First-principles data

According to r2SCAN+SOC, V$_\text{Zr}^{0}$ (6-fold site) in hafnium zirconium nitride (Hf$_2$Zr$_3$N$_4$) in P$\bar{3}$m1 (36 atoms per supercell, pure elements as reference) (remark: doubtful: it includes the strain energy of another functional's geometry) has a formation energy of 2.02 eV.
At the DFT (r2SCAN) level, a (10$\bar{1}$0)-oriented surface of Nb$_6$CN$_2$ in P$\bar{3}$1m (18.4 Å thick film) shows a work function of 3.58 eV.